{"compound": "Rb2ZnGeSe4", "space_group": "I-42m", "method": "GGA-PBEsol", "elastic stiffness c13 [GPa]": 8.64, "elastic stiffness c33 [GPa]": 78.48, "elastic stiffness c44 [GPa]": 10.11, "Poisson's ratio from the Hill-averaged bulk and shear moduli": 0.268, "polycrystalline longitudinal elastic wave velocity vl [km s⁻¹]": 2.955, "transverse elastic wave velocity in the polycrystal [km s⁻¹]": 1.664}
{"compound": "AlPtS2", "space_group": "R-3m", "method": "GGA-PBEsol", "elastic stiffness c13 [GPa]": 65.32, "elastic stiffness c33 [GPa]": 457.4, "elastic stiffness c44 [GPa]": 24.16, "polarization-averaged intraband plasma energy [eV]": 3.999, "in-plane Drude plasma frequency [eV]": 4.421, "intraband plasma frequency ωp (E ∥ c) [eV]": 2.979}
{"compound": "CsRb3S2", "space_group": "P-4m2", "method": "WC", "elastic stiffness c13 [GPa]": 10.08, "elastic stiffness c33 [GPa]": 30.24, "elastic stiffness c44 [GPa]": 5.90, "Poisson's ratio from the Hill-averaged bulk and shear moduli": 0.309, "polycrystalline longitudinal elastic wave velocity vl [km s⁻¹]": 2.888, "transverse elastic wave velocity in the polycrystal [km s⁻¹]": 1.519}
{"compound": "ZrAl2Si", "space_group": "I4/mmm", "method": "r²SCAN", "elastic stiffness c13 [GPa]": 44.60, "elastic stiffness c33 [GPa]": 217.8, "elastic stiffness c44 [GPa]": 73.91, "Poisson's ratio from the Hill-averaged bulk and shear moduli": 0.215, "polycrystalline longitudinal elastic wave velocity vl [km s⁻¹]": 7.272, "transverse elastic wave velocity in the polycrystal [km s⁻¹]": 4.381}